orthorhombic Rb₂TaF₇ [Pmmn, no. 59], (101) surface by r2SCAN -> ionization potential 7.91 eV
tetragonal BiAl₂S₄ [P4/nnc, no. 126] by r2SCAN -> shear modulus 21 GPa, Young's modulus 50 GPa
orthorhombic CrWO₄ [Cmmm, no. 65] by r²SCAN+DMFT at 600 K, paramagnetic, with an assumed rate for phonons (remark: with mostly assumed scattering) -> resistivity at 600 K by DMFT 88 μΩ cm, Seebeck coefficient at 600 K by DMFT 40 μV/K
Ag3ZrTe4 [P-43m] by r2SCAN -> free path beyond which half of the heat is carried at 300 K by the Boltzmann equation in r2SCAN 30.0 nm, share of the heat-carrying phonons' scattering that is by four-phonon collisions at 300 K by the Boltzmann equation in r2SCAN 22.7 %
monoclinic NaTl₃Th₂Te₆ [C2/m, no. 12] by r²SCAN+rVV10 -> shear modulus 16 GPa, Young's modulus 41 GPa
orthorhombic Zr₄CN [Imma, no. 74], (211) surface by r2SCAN -> surface energy 2.00 J/m2
monoclinic Cu₂In₂Se₃S [C2, no. 5] by r²SCANh -> magnetic moment 0.00 μB/atom
orthorhombic AuSi [Pnma, no. 62] by r2SCAN -> formation energy 0.12 eV/atom